Task: estimate the rev-vdW-DF2 result for the band of the Si-O stretch of OH bonded to Si (mixed with the motion of the slab's own bonds; bend of OH bonded to Si; 2 modes per cell) at the reacting site before the step O-SiMe3* + InMe3 → O-InMe2* + SiMe4 (earlier: SiMe3(NMe2) binds at O-H and loses NMe2 as HNMe2) on α-cristobalite SiO2(101) with 4.9 single silanols per nm² (1.6 nm² cell).
Answer: avg. bond length (stretching bonds) 1.638 Å